Relaxed structures from a DFT study of an O vacancy near the interface of SiO2 on Si0.75Ge0.25(110) strained to Si

They can include metastable forms and reference structures, such as a clean host or a free molecule. Learned potentials proposed many of the starting structures, and made any amorphous part.

A periodic cell (Ge24H6O72Si128), relaxed in r2SCAN:
230
Lattice="10.8886 0 0 0 11.5491 0 -0.1192 0.8476 31.2664" pbc="T T T"
Si 1.586 3.961 0.595
Si 1.405 0.228 0.703
Si 7.985 2.181 0.655
Si 2.888 5.978 0.682
Si 8.007 6.075 0.653
Si 1.568 7.902 0.701
Si 6.684 0.222 0.829
Si 2.909 2.022 0.814
Si 2.769 9.917 0.818
Si 8.17 9.988 0.78
Si 6.716 4.135 0.888
Si 6.808 8.067 0.882
Si 9.558 2.164 2.485
Si 0.068 4.092 2.476
Si 9.553 6.005 2.48
Si 0.101 0.293 2.611
Ge 0.062 7.94 2.575
Si 9.619 9.938 2.619
Si 4.088 6.023 2.713
Si 4.083 9.861 2.733
Si 5.422 0.219 2.785
Si 4.116 2.141 2.775
Ge 5.487 7.963 2.84
Ge 5.446 4.095 2.862
Si 8.218 2.176 4.488
Si 1.346 4.138 4.5
Si 8.271 6.016 4.523
Si 1.272 0.255 4.64
Si 6.851 0.267 4.623
Ge 2.669 2.169 4.635
Si 2.717 6.037 4.605
Si 1.353 7.938 4.618
Ge 8.246 9.88 4.598
Si 6.918 4.112 4.693
Si 6.902 7.912 4.715
Ge 2.701 9.897 4.655
Ge 9.52 2.153 6.505
Ge 0.039 4.13 6.508
Si 4.124 6.031 6.514
Si 9.565 6.069 6.485
Si 0.014 0.229 6.591
Si 5.503 0.243 6.559
Ge 4.119 2.194 6.589
Si 5.511 4.132 6.574
Si 0.027 7.971 6.56
Si 5.479 7.957 6.591
Si 4.127 9.884 6.582
Si 9.559 9.877 6.593
Ge 8.165 6.05 8.427
Ge 1.386 0.259 8.536
Si 6.83 0.256 8.494
Si 2.748 2.208 8.54
Si 8.163 2.181 8.48
Si 1.38 4.092 8.493
Si 6.812 4.093 8.51
Ge 2.755 6.04 8.482
Si 1.38 7.989 8.49
Si 6.788 7.992 8.544
Si 2.779 9.867 8.521
Si 8.181 9.885 8.505
Si 9.517 2.182 10.409
Si 0.019 4.077 10.413
Si 4.105 6.078 10.444
Ge 9.577 6.055 10.401
Si 0.047 8.013 10.439
Si 9.543 9.894 10.428
Ge 5.439 11.807 10.449
Si 4.047 2.195 10.477
Ge 5.447 4.119 10.472
Si 5.46 7.978 10.493
Si 4.07 9.856 10.486
Si -0.008 11.815 10.48
Si 8.153 2.19 12.333
Si 2.701 2.182 12.402
Si 1.341 4.096 12.355
Si 6.805 4.094 12.426
Ge 2.696 6.061 12.364
Ge 8.16 6.051 12.382
Si 1.331 8.018 12.417
Si 6.767 7.988 12.448
Si 2.729 9.898 12.428
Ge 8.184 9.894 12.399
Si 1.364 11.801 12.391
Si 6.8 11.831 12.409
Si 4.072 2.171 14.314
Ge 9.534 2.215 14.265
Si 5.438 4.074 14.339
Si 0.02 4.152 14.293
Ge 4.111 6.067 14.35
Si 9.547 6.068 14.303
Si 5.434 11.825 14.326
Si -0.012 7.985 14.362
Si 5.435 8.034 14.399
Si 4.045 9.923 14.398
Si 9.495 9.865 14.396
Ge 0.027 11.779 14.371
Si 1.466 4.102 16.145
Ge 8.08 6.066 16.179
Si 2.783 2.171 16.268
Ge 8.202 2.19 16.276
Si 6.755 4.095 16.269
Si 2.733 6.038 16.286
Si 8.079 9.905 16.285
Si 6.757 11.826 16.264
Ge 1.324 7.984 16.369
Si 6.684 8.02 16.397
Si 2.722 9.939 16.388
Si 1.355 11.855 16.358
Si 0.171 4.198 18.033
Si 9.52 5.96 18.02
Si 4.115 2.196 18.218
Si 9.656 2.333 18.18
Si 5.453 4.117 18.229
Si 4.028 5.978 18.23
Si 9.402 9.976 18.199
Si 5.461 11.82 18.225
Si 10.677 7.984 18.252
Si -0.045 11.819 18.27
Si 5.259 7.956 18.36
Si 4.002 9.997 18.394
O 8.586 5.54 19.321
H 3.202 2.19 19.404
O 8.645 2.779 19.414
O 1.006 4.341 19.465
O 6.463 11.799 19.545
O 6.385 4.117 19.603
O 3.137 5.908 19.622
O 8.53 10.121 19.61
O 0.823 11.575 19.66
O 6.065 7.719 19.808
O 3.119 10.285 19.787
Si 7.967 4.166 19.913
Si 1.891 5.288 20.43
Si 0.295 7.898 20.525
Si 7.427 10.911 20.48
Si 1.751 10.635 20.587
O 1.034 6.528 21.03
O 1.081 9.233 21.045
H 9.864 7.931 21.187
Si 6.06 8.266 21.313
O 6.589 9.794 21.314
O 8.28 4.232 21.473
O 8.099 11.921 21.56
O 2.391 4.37 21.662
O 4.584 8.273 22.021
O 1.906 11.453 21.981
O 6.94 7.302 22.293
O 4.877 3.983 22.518
O 3.103 2.025 22.778
Si 3.3 3.647 22.751
Si 8.683 4.726 22.925
Si 7.677 0.916 23.021
O 6.62 2.123 22.968
O 9.157 6.282 23.045
Si 1.946 0.975 23.175
Si 6.053 3.517 23.544
O 9.9 3.826 23.452
Si 8.051 7.389 23.471
O 0.609 1.79 23.551
Si 4.441 8.364 23.624
O 8.396 8.99 23.621
O 7.292 4.535 23.752
O 6.943 11.269 23.802
O 8.981 1.355 23.858
O 3.186 9.324 24.015
Si 10.154 2.414 24.186
O 2.904 4.115 24.259
O 4.087 6.914 24.263
O 5.789 9.002 24.26
Si 7.193 9.809 24.399
O 2.199 11.658 24.556
H 0.117 9.434 24.658
O 5.348 3.394 25.001
O 7.705 7.023 25.03
Si 2.387 10.181 25.091
O 0.838 9.357 25.304
Si 3.88 3.828 25.533
O 10.167 2.705 25.785
Si 3.556 6.714 25.791
O 1.939 7.008 25.864
O 7.619 10.001 25.945
O 10.165 7.397 25.972
O 8.993 5.046 26.145
Si 8.722 6.629 26.232
O 3.9 5.242 26.336
O 3.347 2.602 26.405
Si 0.723 7.913 26.374
H 6.736 0.76 26.624
O 4.315 7.838 26.65
O 2.838 9.993 26.607
Si 9.503 3.702 26.895
O 5.282 10.303 27.038
Si 6.77 10.901 27.018
Si 4.111 9.276 27.358
O 1.477 1.109 27.484
O 8.145 7.124 27.638
O 8.271 2.967 27.65
Si 2.716 2.124 27.805
O 0.944 8.396 27.87
O 10.591 4.203 27.982
O 9.729 11.852 28.16
O 7.384 10.693 28.489
O 2.145 3.445 28.559
Si 0.364 12.235 28.606
O 3.838 1.386 28.714
O 9.643 9.345 28.808
O 7.281 5.027 28.853
O 3.918 8.979 28.917
O 5.97 2.821 29.036
Si 7.461 3.439 28.989
Si 7.436 6.612 29.008
Si 8.884 10.76 29.046
O 5.959 7.271 29.09
Si 0.339 9.276 29.126
Si 0.639 3.589 29.163
O 0.931 10.796 29.154
O 0.144 2.061 29.444
Si 4.829 2.003 29.861
Si 4.806 8.043 29.933
O 8.335 3.05 30.302
O 8.357 6.954 30.298
O 0.607 4.58 30.428
O 0.632 8.565 30.516
O 8.893 11.061 30.62
O 5.607 0.884 30.732
O 3.818 6.991 30.653
O 3.934 2.907 30.849
H 3.551 10.797 30.905
H 5.616 4.988 31.034
O 5.541 9.038 30.953

A periodic cell (Ge24H6O72Si128, charge +1, net moment 1 μB), relaxed in HSE06:
230
Lattice="10.8886 0 0 0 11.5491 0 -0.1192 0.8476 31.2664" pbc="T T T"
Si 7.97 2.192 0.647
Si 1.565 4.003 0.616
Si 8.002 6.089 0.65
Si 2.885 5.995 0.682
Si 1.517 7.883 0.69
Si 6.665 0.241 0.844
Si 2.96 2.132 0.843
Si 2.779 9.856 0.789
Si 8.137 9.995 0.78
Si 6.709 4.15 0.877
Si 6.783 8.07 0.873
Si 1.574 0.26 0.986
Si 9.519 2.201 2.492
Si 0.052 4.107 2.495
Si 9.529 6.011 2.484
Ge 0.045 7.94 2.589
Si 9.57 9.915 2.629
Si 0.004 0.298 2.679
Si 4.067 6.038 2.719
Si 4.064 9.878 2.741
Si 5.411 0.228 2.796
Si 4.13 2.161 2.823
Ge 5.469 7.974 2.835
Ge 5.45 4.124 2.861
Si 8.19 2.188 4.496
Si 1.327 4.154 4.514
Si 8.253 6.029 4.525
Si 6.831 0.274 4.636
Si 2.705 6.044 4.613
Si 1.336 7.938 4.628
Ge 8.22 9.883 4.618
Si 1.267 0.262 4.656
Ge 2.65 2.187 4.656
Si 6.902 4.128 4.705
Si 6.874 7.919 4.721
Ge 2.683 9.896 4.662
Ge 9.501 2.162 6.506
Ge 0.019 4.139 6.517
Si 4.109 6.036 6.52
Si 9.544 6.079 6.487
Si -0.01 0.235 6.596
Si 5.489 0.247 6.57
Ge 4.11 2.2 6.604
Si 5.497 4.141 6.581
Si 0.011 7.974 6.567
Si 5.462 7.96 6.599
Si 4.116 9.888 6.586
Si 9.546 9.877 6.601
Ge 8.15 6.056 8.43
Ge 1.378 0.26 8.532
Si 6.818 0.258 8.498
Si 2.733 2.213 8.547
Si 8.146 2.185 8.482
Si 1.367 4.096 8.499
Si 6.799 4.097 8.512
Ge 2.741 6.044 8.486
Si 1.368 7.993 8.491
Si 6.774 7.998 8.546
Si 2.768 9.866 8.521
Si 8.168 9.888 8.508
Si 9.507 2.183 10.404
Si 0.008 4.077 10.414
Si 4.097 6.082 10.443
Ge 9.57 6.058 10.4
Si 0.039 8.018 10.437
Si 9.533 9.894 10.424
Ge 5.427 11.808 10.45
Si 4.036 2.196 10.477
Ge 5.435 4.121 10.471
Si 5.45 7.98 10.493
Si 4.06 9.855 10.483
Si -0.021 11.815 10.472
Si 8.146 2.19 12.324
Si 2.692 2.182 12.398
Si 1.335 4.095 12.35
Si 6.8 4.091 12.42
Ge 2.687 6.062 12.36
Ge 8.151 6.051 12.378
Si 1.323 8.021 12.41
Si 6.76 7.988 12.444
Si 2.722 9.897 12.421
Ge 8.176 9.894 12.394
Si 1.36 11.8 12.378
Si 6.794 11.832 12.405
Si 4.068 2.167 14.3
Ge 9.534 2.213 14.251
Si 5.431 4.069 14.326
Si 0.019 4.152 14.285
Ge 4.11 6.065 14.341
Si 9.547 6.066 14.293
Si 5.428 11.822 14.317
Si -0.015 7.983 14.352
Si 5.43 8.035 14.393
Si 4.042 9.922 14.387
Si 9.492 9.859 14.386
Ge 0.024 11.775 14.357
Si 1.471 4.098 16.13
Si 6.755 4.089 16.247
Ge 8.075 6.064 16.163
Si 6.756 11.82 16.249
Si 2.785 2.167 16.251
Ge 8.201 2.185 16.26
Si 2.732 6.034 16.276
Si 8.075 9.901 16.268
Si 1.36 11.851 16.337
Ge 1.319 7.978 16.358
Si 6.682 8.018 16.388
Si 2.718 9.932 16.371
Si 0.177 4.196 18.019
Si 9.521 5.951 18.003
Si 4.121 2.188 18.195
Si 9.666 2.329 18.159
Si 5.459 4.105 18.205
Si 4.037 5.966 18.214
Si 10.669 7.979 18.237
Si 9.404 9.975 18.177
Si -0.04 11.815 18.247
Si 5.456 11.807 18.206
Si 5.259 7.948 18.355
Si 3.997 9.988 18.375
O 8.591 5.523 19.298
H 3.207 2.187 19.377
O 8.657 2.768 19.391
O 1.011 4.341 19.448
O 6.445 11.769 19.529
O 6.397 4.099 19.57
O 3.15 5.885 19.602
O 8.534 10.129 19.583
O 0.828 11.574 19.632
O 6.062 7.713 19.803
O 3.116 10.284 19.761
Si 7.975 4.15 19.887
Si 1.9 5.282 20.412
Si 0.304 7.894 20.508
Si 7.426 10.899 20.457
Si 1.75 10.635 20.561
O 1.056 6.53 21.001
O 1.083 9.234 21.014
H 9.881 7.919 21.183
Si 6.08 8.252 21.308
O 6.619 9.772 21.302
O 8.287 4.214 21.447
O 8.085 11.917 21.534
O 2.396 4.368 21.648
O 4.609 8.267 22.021
O 1.896 11.45 21.959
O 6.953 7.294 22.3
O 4.876 3.954 22.505
Si 3.298 3.637 22.735
O 3.082 2.021 22.763
Si 8.684 4.703 22.899
Si 7.671 0.891 23
O 6.612 2.094 22.974
O 9.16 6.256 23.029
Si 1.935 0.964 23.156
O 9.887 3.799 23.447
Si 6.055 3.496 23.526
Si 8.062 7.359 23.479
O 0.599 1.765 23.552
Si 4.462 8.357 23.619
O 7.294 4.512 23.725
O 8.409 8.955 23.652
O 8.976 1.322 23.833
O 6.951 11.235 23.779
O 3.215 9.327 24.002
Si 10.137 2.385 24.17
O 2.916 4.109 24.245
O 4.082 6.916 24.26
O 5.807 8.974 24.276
Si 7.206 9.79 24.4
O 2.204 11.646 24.536
H 0.156 9.417 24.641
O 5.359 3.393 24.989
O 7.745 6.967 25.04
Si 2.414 10.178 25.073
O 0.868 9.346 25.294
Si 3.896 3.835 25.511
O 10.128 2.659 25.773
Si 3.57 6.714 25.788
O 1.958 7.011 25.899
O 7.618 10.017 25.946
O 10.187 7.395 25.993
O 9.075 5.034 26.226
O 3.915 5.241 26.322
Si 8.758 6.609 26.251
O 3.369 2.617 26.403
Si 0.742 7.924 26.375
H 6.664 0.774 26.535
O 4.341 7.832 26.644
O 2.877 9.996 26.586
Si 9.492 3.63 26.91
Si 6.772 10.94 26.994
O 5.315 10.287 27.114
Si 4.13 9.263 27.354
O 1.497 1.151 27.517
O 8.211 2.95 27.636
O 8.16 7.117 27.647
Si 2.744 2.168 27.802
O 0.941 8.434 27.868
O 10.566 3.975 28.064
O 9.808 11.983 28.274
O 7.439 10.857 28.456
O 2.178 3.493 28.554
O 3.839 1.424 28.735
Si 0.464 12.247 28.685
O 9.658 9.449 28.78
O 7.321 5.029 28.895
O 3.905 8.944 28.908
Si 7.463 3.44 28.997
Si 7.451 6.615 29.013
O 5.964 2.855 29.074
O 5.965 7.252 29.102
Si 0.34 9.299 29.122
Si 8.914 10.861 29.06
Si 0.7 3.536 29.229
O 0.987 10.798 29.22
O 0.424 1.98 29.694
Si 4.825 2.036 29.877
Si 4.8 8.023 29.921
O 8.34 3.023 30.304
O 8.36 6.984 30.306
O 0.622 4.58 30.447
O 0.584 8.564 30.511
O 8.891 11.083 30.649
O 3.811 6.984 30.66
O 5.569 0.914 30.765
O 3.927 2.954 30.856
O 5.52 9.027 30.945
H 3.533 10.823 30.868
H 5.601 5.006 31.033

A periodic cell (Ge48H12O145Si256, charge +1, net moment 1 μB), relaxed in HSE06:
461
Lattice="10.8886 11.5491 0 -10.8886 11.5491 0 -0.1192 0.8476 31.2664" pbc="T T T"
Si 1.539 4.003 0.607
Si -2.908 6.102 0.639
Si 1.483 7.872 0.646
Si 1.538 11.846 0.648
Si 7.967 13.749 0.648
Si 1.529 15.642 0.572
Si -2.905 17.623 0.642
Si 2.856 5.988 0.686
Si 2.76 9.853 0.73
Si -2.953 13.714 0.653
Si 2.881 17.594 0.678
Si 1.496 19.466 0.705
Si 6.767 8.058 0.844
Si -8.133 9.88 0.795
Si -2.806 9.945 0.815
Si 8.111 9.994 0.763
Si 6.652 11.802 0.846
Si 2.929 13.752 0.779
Si -4.171 8.05 0.873
Si -4.252 11.766 0.856
Si -7.96 13.682 0.85
Si -4.2 15.685 0.868
Si 6.703 15.708 0.857
Si -9.352 11.821 0.981
Si -1.389 2.208 2.499
Si 0.029 4.114 2.487
Si -1.381 6.021 2.472
Si 0.025 11.852 2.513
Si -1.375 13.748 2.462
Si 0.034 15.668 2.471
Si -1.38 17.566 2.477
Ge 0.03 7.946 2.565
Si -1.327 9.926 2.618
Ge 0.024 19.498 2.597
Si -1.35 21.467 2.621
Si -0.026 0.3 2.678
Si 4.043 6.041 2.715
Si -6.857 9.886 2.749
Si 4.027 9.895 2.707
Si 4.043 17.595 2.719
Ge -5.461 7.977 2.84
Ge 5.434 7.988 2.798
Si -5.504 11.775 2.806
Si 5.372 11.801 2.781
Si -6.783 13.711 2.825
Si 4.069 13.727 2.793
Ge 5.419 15.675 2.829
Ge -5.461 15.674 2.85
Si 1.306 4.159 4.506
Si -2.662 6.034 4.509
Si 1.255 11.815 4.546
Si -2.707 13.739 4.471
Si 8.162 13.744 4.492
Si 1.299 15.708 4.499
Si -2.665 17.591 4.51
Si 2.687 6.047 4.609
Si 1.318 7.941 4.607
Ge -2.675 9.897 4.608
Ge 2.666 9.899 4.64
Ge 8.187 9.894 4.606
Si -4.071 11.83 4.631
Si 6.796 11.834 4.624
Ge 2.627 13.747 4.647
Si 2.679 17.596 4.607
Si 1.31 19.491 4.633
Si -4.028 7.933 4.703
Si 6.837 7.932 4.694
Ge -8.234 9.9 4.667
Si -9.648 11.815 4.653
Ge -8.263 13.739 4.654
Si -4.002 15.679 4.687
Si 6.869 15.681 4.681
Ge -1.413 2.165 6.501
Ge -0.002 4.142 6.508
Si 4.093 6.037 6.511
Si -1.369 6.081 6.472
Si -0.008 7.974 6.548
Si -0.021 11.787 6.512
Ge -1.405 13.712 6.483
Ge -0.006 15.697 6.501
Si -1.374 17.636 6.475
Si 4.091 17.593 6.508
Si -0.034 0.238 6.592
Si -5.44 7.967 6.585
Si 5.441 7.965 6.583
Si -6.789 9.894 6.582
Si -1.355 9.883 6.587
Si 4.096 9.894 6.57
Si -5.414 11.801 6.563
Si 5.469 11.802 6.564
Ge -6.797 13.752 6.598
Ge 4.089 13.753 6.593
Si -5.405 15.69 6.568
Si 5.476 15.695 6.566
Si -0.016 19.528 6.566
Si -1.371 21.432 6.591
Ge -2.755 6.06 8.422
Ge -2.759 17.609 8.423
Si 1.348 4.1 8.491
Ge 2.726 6.046 8.477
Si -4.129 8.004 8.533
Si 1.35 7.994 8.474
Si 6.753 8.003 8.533
Si -8.138 9.87 8.515
Si -2.733 9.894 8.496
Si 2.748 9.87 8.502
Si 8.148 9.893 8.502
Ge -9.53 11.812 8.526
Si -4.085 11.811 8.49
Ge 1.358 11.813 8.473
Si 6.8 11.812 8.492
Si -2.754 13.734 8.465
Si 8.128 13.739 8.48
Si -8.174 13.766 8.541
Si 2.712 13.768 8.532
Si -4.104 15.647 8.501
Si 1.347 15.654 8.483
Si 6.781 15.651 8.498
Ge 2.724 17.601 8.476
Si 1.347 19.548 8.486
Si -1.397 2.186 10.402
Si -0.007 4.08 10.41
Ge -1.334 6.061 10.395
Si 4.084 6.084 10.432
Si 0.025 8.02 10.424
Si -1.369 9.898 10.41
Ge -5.477 11.81 10.441
Si -0.031 11.817 10.433
Ge 5.41 11.811 10.445
Si -1.392 13.734 10.385
Si -0.005 15.631 10.403
Ge -1.335 17.61 10.393
Si 4.083 17.637 10.433
Si 0.023 19.571 10.434
Si -1.372 21.448 10.418
Si -5.451 7.984 10.483
Si 5.433 7.984 10.483
Si -6.845 9.857 10.477
Si 4.041 9.858 10.469
Si -6.869 13.748 10.471
Si 4.017 13.748 10.465
Ge -5.466 15.671 10.463
Ge 5.419 15.673 10.458
Si -0.035 23.367 10.469
Si 1.321 4.098 12.348
Ge 2.676 6.064 12.35
Si 1.348 11.802 12.349
Si -2.753 13.74 12.306
Si 8.133 13.742 12.324
Si 1.324 15.648 12.341
Ge -2.749 6.054 12.376
Si -4.141 7.991 12.435
Si 1.312 8.022 12.398
Si 6.747 7.992 12.435
Si -8.18 9.899 12.417
Ge -2.724 9.898 12.382
Si 2.711 9.9 12.412
Ge 8.164 9.899 12.39
Si -9.541 11.803 12.375
Si -4.108 11.835 12.395
Si 6.78 11.835 12.402
Si -8.21 13.734 12.393
Si 2.679 13.733 12.387
Si -4.1 15.642 12.412
Si 6.785 15.644 12.407
Ge -2.75 17.603 12.373
Ge 2.677 17.615 12.352
Si 1.31 19.572 12.406
Ge -1.363 13.766 14.23
Ge -1.366 2.215 14.255
Si 0.008 4.154 14.288
Si -1.354 6.067 14.296
Ge 4.102 6.067 14.326
Si -0.025 7.982 14.342
Si -5.474 11.825 14.307
Ge 0.015 11.778 14.335
Si 5.422 11.824 14.32
Si -6.832 13.721 14.295
Si 4.059 13.717 14.291
Si -5.465 15.621 14.323
Si 5.421 15.619 14.315
Si 0.01 15.704 14.278
Si -1.353 17.616 14.29
Ge 4.098 17.615 14.335
Si -0.026 19.532 14.35
Si -5.468 8.036 14.386
Si 5.426 8.036 14.389
Si -6.859 9.922 14.382
Si -1.405 9.861 14.371
Si 4.035 9.922 14.379
Si -1.403 21.412 14.381
Ge 0.016 23.329 14.357
Si 1.462 4.102 16.136
Si 1.459 15.647 16.128
Ge -2.823 6.062 16.172
Si -2.827 9.905 16.248
Si -4.138 11.827 16.23
Ge -2.696 13.742 16.237
Si 2.777 13.718 16.243
Si 6.747 15.635 16.234
Ge -2.815 17.611 16.17
Si 2.731 6.037 16.263
Ge 1.311 7.976 16.348
Si 8.077 9.903 16.267
Si 6.754 11.82 16.254
Si -9.536 11.855 16.339
Si 1.357 11.85 16.317
Si -8.111 13.721 16.25
Ge 8.2 13.737 16.274
Si -4.148 15.643 16.253
Si 2.72 17.585 16.271
Si -4.217 8.017 16.384
Si 6.685 8.021 16.385
Si -8.185 9.932 16.366
Si 2.713 9.929 16.363
Ge 1.303 19.526 16.36
Si 0.179 4.202 18.038
Si -1.378 5.946 18.019
Si 0.177 15.742 18.03
Si -1.369 17.497 18.015
Si -1.229 13.877 18.134
Si -1.22 2.332 18.182
Si 4.036 5.985 18.203
Si -0.241 7.985 18.217
Si -1.494 9.981 18.152
Si -5.436 11.807 18.186
Si -0.045 11.819 18.225
Si 5.449 11.8 18.211
Si -6.773 13.736 18.195
Si 4.117 13.733 18.187
Si -5.44 15.658 18.224
Si 5.453 15.652 18.19
Si 4.03 17.511 18.207
Si -1.483 21.522 18.18
Si -0.222 19.523 18.254
Si -0.037 23.363 18.26
Si -5.643 7.948 18.352
Si 5.276 7.949 18.361
Si -6.897 9.993 18.364
Si 3.991 9.98 18.373
O -2.288 5.517 19.328
O -2.264 14.298 19.347
O -2.303 17.057 19.304
H -7.691 13.721 19.371
H 3.2 13.736 19.366
O 8.665 14.321 19.417
O 1.024 4.361 19.459
O -4.447 11.758 19.505
O 6.429 11.751 19.537
O 6.396 15.646 19.547
O 1.019 15.872 19.455
O 3.11 5.968 19.563
O -2.36 10.125 19.555
O 8.526 10.131 19.574
O -10.053 11.569 19.633
O 0.831 11.596 19.608
O -4.499 15.652 19.586
O 3.154 17.413 19.597
O -7.755 10.315 19.748
O -4.845 7.708 19.793
O 6.081 7.699 19.803
O 3.096 10.27 19.75
Si -2.925 4.148 19.912
Si -2.914 15.678 19.889
Si 1.889 5.349 20.404
Si -3.47 10.887 20.438
Si 1.912 16.812 20.423
Si 0.252 7.931 20.491
Si 1.736 10.649 20.548
Si 7.423 10.889 20.467
Si 0.329 19.442 20.525
Si -9.115 10.647 20.576
O 1.007 6.574 20.979
O 1.032 9.268 20.999
O 1.066 18.063 20.998
O 1.13 20.774 20.985
H -1.063 7.95 21.161
H -0.979 19.481 21.2
Si -4.836 8.246 21.305
Si 6.111 8.221 21.32
O 6.635 9.747 21.306
O -4.27 9.759 21.278
O -2.546 15.694 21.438
O -2.678 4.205 21.48
O -2.806 11.911 21.502
O 8.074 11.914 21.534
O 2.433 4.522 21.667
O 2.421 15.898 21.653
O 1.904 11.459 21.942
O 4.634 8.241 22.018
O -6.304 8.281 22
O -8.961 11.462 21.955
O -3.958 7.274 22.277
O -3.907 18.809 22.311
O -7.818 13.656 22.548
O -5.984 15.564 22.498
O 4.887 15.464 22.558
Si -7.567 15.242 22.694
O 3.071 13.56 22.808
Si 3.301 15.176 22.771
Si -2.224 4.652 22.936
O -4.288 13.641 22.918
Si -2.17 16.218 22.888
Si -3.236 12.433 22.967
Si 7.698 12.406 23.025
O 6.601 13.578 23.033
O -1.689 17.768 22.97
O -1.775 6.215 23.053
Si -8.839 12.55 23.137
Si 1.929 12.49 23.169
O -0.98 3.758 23.412
Si -2.871 7.335 23.475
Si -4.819 15.043 23.502
O -0.978 15.327 23.484
Si -2.768 18.866 23.48
O 0.682 1.742 23.6
Si 4.487 8.323 23.617
Si -6.487 8.396 23.605
O -2.506 8.928 23.647
O 0.583 13.27 23.565
Si 6.044 14.976 23.596
O -2.467 20.461 23.65
O -3.946 11.227 23.742
O -3.565 16.042 23.704
O -3.586 4.421 23.803
O 7.002 11.189 23.801
O -1.934 12.863 23.802
O 9.019 12.856 23.811
O -7.718 9.342 23.982
O 3.229 9.283 24.004
Si -0.694 2.349 24.157
O 2.936 4.052 24.236
O 4.107 6.871 24.233
O -5.104 8.981 24.237
Si -0.764 13.895 24.183
O 4.07 18.482 24.232
O 5.825 8.935 24.281
O 2.902 15.665 24.269
Si 7.239 9.739 24.416
Si -3.711 9.784 24.381
O 2.18 11.59 24.532
O -8.247 11.828 24.463
H 0.126 9.388 24.656
H 0.375 20.79 24.866
O 0.773 21.659 24.9
O -3.209 6.944 25.033
Si -8.518 10.322 24.992
O -5.504 14.91 24.966
O 5.304 14.858 25.041
O -3.008 18.445 25.044
Si 2.402 10.121 25.066
O 0.861 9.275 25.277
Si -6.968 15.337 25.499
Si 3.866 15.405 25.554
Si 3.569 6.661 25.75
O -0.745 2.662 25.758
O 1.947 6.926 25.808
O -0.789 14.109 25.791
Si 3.596 18.31 25.775
O -0.735 7.34 25.901
O -3.288 10.022 25.923
O 2.003 18.585 25.937
O 7.602 9.947 25.973
O -1.855 5.014 26.21
Si -2.172 6.587 26.221
O -0.586 18.759 26.21
O 3.935 5.202 26.3
Si 0.721 7.814 26.305
O -1.82 16.467 26.325
O 3.985 16.833 26.308
Si -2.059 18.064 26.305
O -7.475 14.143 26.425
O -7.987 10.079 26.508
H -4.228 12.334 26.488
H 6.642 12.261 26.528
O 3.223 14.276 26.497
O 4.304 7.792 26.619
O -6.5 7.889 26.601
O 2.849 9.95 26.586
Si -1.387 3.625 26.89
Si 6.757 10.883 27.002
Si -4.108 10.963 26.98
Si -1.427 15.036 26.963
Si 0.816 18.699 27.028
O 5.293 10.238 27.135
O -5.547 10.311 27.185
Si 4.104 9.215 27.347
Si -6.792 9.322 27.292
O -9.42 12.718 27.499
O -2.725 7.122 27.629
O -2.743 14.379 27.648
O 8.24 14.489 27.648
O -2.775 18.594 27.645
O 0.895 8.21 27.834
O 1.42 12.87 27.821
Si -8.155 13.701 27.798
O 1.018 20.021 27.93
O -0.311 4.005 28.035
Si 2.665 13.889 27.951
O 0.896 17.452 28.028
O -0.381 15.222 28.181
O 9.783 11.988 28.276
O -3.37 10.939 28.413
O 2.182 3.492 28.543
O 7.424 10.825 28.465
O -0.972 12.031 28.56
O -1.208 9.445 28.709
Si -10.446 12.255 28.668
O 2.181 15.241 28.697
O -7.1 12.94 28.766
O 3.8 13.123 28.811
Si 0.806 16.08 28.849
O -1.222 20.995 28.791
O -3.523 5.042 28.901
O 3.877 8.87 28.895
O -7.01 8.953 28.856
O -3.545 16.504 28.928
Si -3.444 6.634 28.997
Si 0.345 9.159 29.044
O 1.141 10.569 29.031
Si 0.591 12.1 28.967
Si -3.456 14.909 29.008
Si 7.507 15.003 29.002
Si -3.461 18.096 29.011
O -4.941 7.243 29.086
Si -1.939 10.843 29.1
Si 8.909 10.847 29.052
O -4.974 14.379 29.088
O 6.007 14.428 29.087
O -4.96 18.704 29.103
Si 0.356 20.868 29.127
Si 0.7 3.545 29.205
O 0.973 22.382 29.249
O 0.406 1.997 29.675
Si -6.116 8.045 29.866
Si 4.784 7.966 29.907
Si -6.106 13.557 29.891
Si 4.848 13.675 29.912
O -2.551 7.029 30.298
O -2.594 14.479 30.32
O 8.37 14.587 30.32
O -2.558 18.504 30.301
O 0.619 4.587 30.429
O 0.721 12.803 30.41
O 0.556 16.389 30.413
O 0.534 8.491 30.484
O 8.867 11.09 30.644
O 3.788 18.566 30.641
O 0.536 20.168 30.557
O 3.796 6.951 30.678
O -2.031 10.909 30.698
H 3.575 10.743 30.849
O -5.354 12.443 30.785
O 5.538 12.502 30.78
O -5.389 9.033 30.912
O 5.523 8.989 30.902
H -7.373 10.835 30.878
O -6.989 14.489 30.873
O 4.017 14.64 30.906
H -5.311 16.545 31.029
H 5.614 16.587 31.002
